Cs2Mn2O(AsO4)2 [R-3m] by r²SCAN+U => enthalpy of formation -1.76 eV atom⁻¹
AcRhTe [P213] by r²SCAN+rVV10 => net magnetization 0.00 μ_B/atom